{"formula": "beta-PtO₂", "sg": "Pnnm, no. 58", "case": "(110)-oriented surface, 12.7 Å slab", "xc": "HSE06", "remark": "doubtful: it includes the strain energy of another functional's geometry", "surface energy σ [J/m2]": 1.73}
{"formula": "monoclinic TiPt₂Zn₂", "sg": "C2/m, no. 12", "case": "(001)-oriented surface, 8.8 Å slab", "xc": "LDA", "remark": "doubtful: it includes the strain energy of another functional's geometry", "surface energy σ [J/m2]": 2.04}
{"formula": "AgCu3In", "sg": "P-1", "case": "(001) surface, 6.1 Å film", "xc": "PBEsol", "surface energy σ [J/m2]": 1.09}
{"formula": "hexagonal Hf₃Rh₂PdAl₃", "sg": "P6̄2m, no. 189", "case": "(101̄0)-oriented surface, 18.5 Å slab", "xc": "PBEsol", "surface energy σ [J/m2]": 2.31}
{"formula": "Cd3ZnS2Se2", "sg": "Amm2", "case": "(010) surface, 10.5 Å film", "xc": "HSE06", "remark": "doubtful: it includes the strain energy of another functional's geometry", "surface energy σ [J/m2]": 0.30}
{"formula": "orthorhombic CoNi₂Te₂", "sg": "Ibam, no. 72", "case": "(110)-oriented surface, 10.3 Å slab", "xc": "r²SCAN+rVV10", "surface energy σ [J/m2]": 1.27}
{"formula": "monoclinic LaPdCuSn₂", "sg": "P2₁/m, no. 11", "case": "(010)-oriented surface, 13.4 Å slab", "xc": "AM05", "remark": "doubtful: it includes the strain energy of another functional's geometry", "surface energy σ [J/m2]": 1.15}
{"formula": "Ag2SiS3", "sg": "Cmc21", "case": "(100) surface, 11.4 Å film", "xc": "LAK", "remark": "doubtful: it includes the strain energy of another functional's geometry", "surface energy σ [J/m2]": 0.24}
{"formula": "orthorhombic Sr₃As₂", "sg": "Immm, no. 71", "case": "(100)-oriented surface, 6.8 Å slab", "xc": "HISS", "remark": "doubtful: it includes the strain energy of another functional's geometry", "surface energy σ [J/m2]": 0.83}
{"formula": "monoclinic Ti₂Cr₂C₃", "sg": "C2/m, no. 12", "case": "(110)-oriented surface, 11.3 Å slab", "xc": "HSE06", "remark": "doubtful: it includes the strain energy of another functional's geometry", "surface energy σ [J/m2]": 2.99}
{"formula": "tetragonal Ta₃Pt₄", "sg": "I4/mmm, no. 139", "case": "(110)-oriented surface, 4.7 Å slab", "xc": "HSE06", "remark": "doubtful: it includes the strain energy of another functional's geometry", "surface energy σ [J/m2]": 2.04}
{"formula": "tetragonal Co₈Al", "sg": "I4/mmm, no. 139", "case": "(001)-oriented surface, 3.5 Å slab", "xc": "HSE06", "remark": "doubtful: it includes the strain energy of another functional's geometry", "surface energy σ [J/m2]": 1.77}